Computed values

SiS (space group Pnma) by r2SCAN+D4 → theoretical monolayer E_g,dir − E_g 0.06 eV, depth of the highest occupied state below the vacuum level in an isolated layer 5.50 eV, vacuum-level shift from one side of a freestanding layer to the other 0.00 eV, theoretical band gap increase from bulk to freestanding monolayer 1.61 eV, net magnetic moment per unit area of a freestanding monolayer 0 μB per nm²